First-principles data

MoCr2Si6 in C222, +0.5% biaxial strain in the (010) plane | PBEsol | energy difference ΔE with respect to the unstrained lattice 0.845 meV per atom | mean in-plane stress σ∥ (positive = tensile) 2.433 GPa
monoclinic LaTa₃O₉ in C2/m, monoclinic, -1.6% uniaxial strain along [001] | PBEsol | energy difference ΔE with respect to the unstrained lattice 2.056 meV per atom | σ (uniaxial, tension positive) -2.730 GPa
CrSi2 in P6422, -2.25% biaxial strain in the (0001) plane | r2SCAN | energy difference ΔE with respect to the unstrained lattice 18.63 meV per atom | mean in-plane stress σ∥ (positive = tensile) -12.02 GPa
ScAlO3 in R3c, -1.2% uniaxial strain along [0001] | PBEsol | energy difference ΔE with respect to the unstrained lattice 1.075 meV per atom | σ (uniaxial, tension positive) -2.584 GPa